r2SCAN meta-GGA run on PtIrGe4 (I4_1/amd) finished: near-Fermi-level density of states (DOS, window half-width ≈ 0.4 eV) = 0.243 states/eV per atom
DFT (PBEsol) run on MnCu4Te4(0 0 1) (I-42m), 17.7 Å film finished: magnetic moment = 0.35 μ_B/atom
DFT (PBEsol) run on CrCaP2O7 (P-1), neutral Ca monovacancy (VCa), 44-atom cell (remark: not the ground state) finished: theoretical gap between the highest occupied and lowest unoccupied levels = 0.210 eV
DFT-LDA run on Si2CGe (Cmm2), As substitutional on Ge (AsGe) (site 2 of 2), 12.5% As finished: near-Fermi-level density of states (DOS, window half-width ≈ 0.4 eV) = 0.092 states/eV per atom